DFT results

compound	space group	method	remark	result	measured
KBiMo2O8	P-3m1	hybrid DFT (HSE06)	-	calculated Eg^dir 4.64 eV; calculated Eg^SOC 4.02 eV; calculated lowest direct bandgap including spin-orbit interaction 4.02 eV	-
Sr2CuReN4	P2_1/m, No. 11	hybrid DFT (HSE06)	-	calculated Eg^dir 1.98 eV; calculated Eg^SOC 1.79 eV; calculated lowest direct bandgap including spin-orbit interaction 1.97 eV	-
NaBiGeS3	P2_1/m, No. 11	hybrid DFT (HSE06)	-	calculated Eg^dir 1.88 eV; calculated Eg^SOC 1.28 eV; calculated lowest direct bandgap including spin-orbit interaction 1.57 eV	-
HgRuBr6	C2/m, No. 12	hybrid DFT (HSE06)	-	calculated Eg^dir 1.57 eV	-
Nd(NO3)(SO4)·3H2O	P2_1/m, No. 11	hybrid DFT (HSE06)	4f levels left out	calculated Eg^dir 5.30 eV	-
Zr2N2Se	P-3m1, No. 164	hybrid DFT (HSE06)	-	calculated Eg^dir 2.48 eV; calculated Eg^SOC 1.11 eV	-
BiNiRhO6	P42nm	hybrid DFT (HSE06)	-	calculated Eg^dir 1.18 eV	-
Ba2SrZr2O7	I4/mmm	hybrid DFT (HSE06)	-	calculated Eg^dir 4.98 eV; calculated Eg^SOC 4.77 eV	-
Cs3RbPo2	P-4m2	hybrid DFT (HSE06)	-	calculated Eg^dir 2.16 eV; calculated Eg^SOC 1.55 eV; calculated lowest direct bandgap including spin-orbit interaction 1.57 eV	-
Zn3Ta14S24	P1, No. 1	hybrid DFT (HSE06)	-	calculated Eg^dir 0.29 eV; calculated Eg^SOC 0.08 eV; calculated lowest direct bandgap including spin-orbit interaction 0.30 eV	-
LaAsO3	P2_1/c, No. 14	hybrid DFT (HSE06)	-	calculated Eg^dir 4.92 eV; calculated Eg^SOC 4.93 eV	-
KDyS2	R-3m, No. 166	hybrid DFT (HSE06)	4f levels left out	calculated Eg^dir 3.97 eV	-
Tl2PbGeCl6	C2/m, No. 12	hybrid DFT (HSE06)	-	calculated Eg^dir 2.61 eV; calculated Eg^SOC 1.92 eV; calculated lowest direct bandgap including spin-orbit interaction 1.92 eV	-
CaTi4Se8	R-3m	hybrid DFT (HSE06)	-	calculated Eg^dir 0.36 eV	-
KNa2PS4	I-42m, No. 121	hybrid DFT (HSE06)	-	calculated Eg^dir 3.70 eV; calculated Eg^SOC 3.68 eV	-
Fr2NiCl5	P4/mmm, No. 123	hybrid DFT (HSE06)	-	calculated Eg^dir 1.79 eV; calculated Eg^SOC 1.71 eV	-
KZn4SbO7	P6_3mc, No. 186	DFT (r2SCAN)	-	calculated Eg^dir 1.68 eV; calculated Eg^SOC 1.67 eV	-
Li3CuS2	Ibam, No. 72	hybrid DFT (HSE06)	-	calculated Eg^dir 3.10 eV; calculated Eg^SOC 3.08 eV	-
SrNb3O7N	Cm, No. 8	hybrid DFT (HSE06)	-	calculated Eg^dir 3.00 eV; calculated Eg^SOC 2.73 eV	-
FrAuBr3	I4/mmm, No. 139	hybrid DFT (HSE06)	-	calculated Eg^dir 0.89 eV; calculated Eg^SOC 0.84 eV; calculated lowest direct bandgap including spin-orbit interaction 0.88 eV	-
CrTi5(PO4)6	P1, No. 1	hybrid DFT (HSE06)	-	calculated Eg^dir 1.34 eV	-
MgMnV(PO4)2F2	P1, No. 1	hybrid DFT (HSE06)	-	calculated Eg^dir 1.65 eV	-
BaGa4Se7	Pmn2_1, No. 31	hybrid DFT (HSE06)	-	calculated Eg^dir 2.70 eV; calculated Eg^SOC 2.64 eV	BaGa4Se7 (Pc): band gap 2.64 eV
Cs2NaPbF6	Fm-3m, No. 225	hybrid DFT (HSE06)	-	calculated Eg^dir 1.54 eV; calculated Eg^SOC 1.27 eV	-
KScPuCl6	P-31c	r²SCAN+U	-	calculated Eg^dir 0.36 eV; calculated Eg^SOC 0.17 eV	-
Au2SeCl6	C2/c, No. 15	r²SCAN+rVV10	-	calculated Eg^dir 1.49 eV; calculated Eg^SOC 1.35 eV	-
CsKNbCl6	P-31c	r²SCAN+rVV10	-	calculated Eg^dir 0.47 eV	-
ZnFeO(BO3)	Pmc2_1, No. 26	hybrid DFT (HSE06)	-	calculated Eg^dir 3.16 eV	-
Na2Mg2SbP	P4mm, No. 99	hybrid DFT (HSE06)	-	calculated Eg^dir 1.47 eV; calculated Eg^SOC 1.31 eV; calculated lowest direct bandgap including spin-orbit interaction 1.31 eV	-
Ag4TiS5	I4	DFT (r2SCAN)	-	calculated Eg^dir 0.31 eV	-
RbIrS2	R3m, No. 160	hybrid DFT (HSE06)	-	calculated Eg^dir 2.45 eV; calculated Eg^SOC 2.31 eV; calculated lowest direct bandgap including spin-orbit interaction 2.41 eV	-
La2NpN4	Pbam, No. 55	hybrid DFT (HSE06)	-	calculated Eg^dir 2.32 eV	-